{"formula": "NaLiBeF4", "sg": "Pnma", "case": "gap: G0W0", "xc": "the Bethe-Salpeter equation (on r2SCAN's bands)", "binding energy of the lowest singlet exciton by the Bethe-Salpeter equation [eV]": 2.136, "height of the first bright exciton above the lowest singlet [meV]": 139, "separation of the lowest singlet from the first that isn't dark [meV]": 139, "total oscillator strength of the first bright exciton [per nm³]": 1.14, "best-polarised oscillator strength of the first bright exciton [per nm³]": 3.4, "height of the lowest singlet exciton above the lowest triplet [meV]": 211.1}
{"formula": "Y4SrAs4", "sg": "I4/mmm, No. 139", "xc": "a learned potential, which relaxed it where DFT didn't", "volume, as a learned potential alone relaxes it [Å³ per atom]": 27.44, "formation energy, as a learned potential alone relaxes it [eV per atom]": -1.530, "energy above rivals, as a learned potential alone relaxes it [meV per atom]": 49}
{"formula": "AuCsP", "sg": "Cmce, No. 64", "xc": "r2SCAN", "electronic permittivity": 6.68}
{"formula": "CeLi4Si2", "sg": "R-3m, No. 166", "xc": "r2SCAN+rVV10", "net moment [μB per atom]": 0.00}
{"formula": "Y4SiS3", "sg": "I4/mmm", "xc": "PBEsol", "product of λ and the phonons' mean square energy [meV²]": 177, "logarithmic mean energy of the phonons that couple [meV]": 20.4}
{"formula": "AuLiS", "sg": "Fddd, No. 70", "xc": "HSE06", "computed band gap [eV]": 2.12}
{"formula": "NaSiBO4", "sg": "I-4, No. 82", "xc": "HSE06", "energy of formation [eV per atom]": -2.62}
{"formula": "IrPd6Pt9P2", "sg": "C2/m", "xc": "r2SCAN", "net moment [μB per atom]": 0.00}